- Bi₂ZnS₄ (Fd3̄m): G0W0@r²SCAN (with r²SCAN's spin-orbit coupling added) calculated minimum direct band gap (G0W0+SOC) 1.87 eV, calculated energy of the minimum direct gap above E_g in G₀W₀ with SO coupling 1.02 eV
- K₄AgBiSe (Imma): G0W0@r²SCAN (with r²SCAN's spin-orbit coupling added) calculated minimum direct band gap (G0W0+SOC) 1.75 eV, calculated energy of the minimum direct gap above E_g in G₀W₀ with SO coupling 0.09 eV
- ordered ZnBe₄Se₃.₅S₁.₅ (P1): G0W0@r²SCAN (with r²SCAN's spin-orbit coupling added) calculated minimum direct band gap (G0W0+SOC) 4.99 eV, calculated energy of the minimum direct gap above E_g in G₀W₀ with SO coupling 0.21 eV
- Li2BeGeS4 (I-4): G0W0@r²SCAN (with r²SCAN's spin-orbit coupling added) calculated minimum direct band gap (G0W0+SOC) 4.95 eV, calculated energy of the minimum direct gap above E_g in G₀W₀ with SO coupling 0.27 eV
- LiGa₂AsS₂ (I4̄m2): G0W0@r²SCAN (with r²SCAN's spin-orbit coupling added) calculated minimum direct band gap (G0W0+SOC) 2.41 eV, calculated energy of the minimum direct gap above E_g in G₀W₀ with SO coupling 0.00 eV
- Rb₂Na₄Ba₆Sr₃Te₁₂ (P4/mmm): G0W0@r²SCAN (with r²SCAN's spin-orbit coupling added) calculated minimum direct band gap (G0W0+SOC) 2.85 eV, calculated energy of the minimum direct gap above E_g in G₀W₀ with SO coupling 0.00 eV
- TaS₂Cl₂ (Fddd): G0W0@r²SCAN (with r²SCAN's spin-orbit coupling added) calculated minimum direct band gap (G0W0+SOC) 2.84 eV, calculated energy of the minimum direct gap above E_g in G₀W₀ with SO coupling 0.02 eV
- Lu₂ZrO₅ (Cmcm): G0W0@r²SCAN (with r²SCAN's spin-orbit coupling added) calculated minimum direct band gap (G0W0+SOC) 6.30 eV, calculated energy of the minimum direct gap above E_g in G₀W₀ with SO coupling 0.20 eV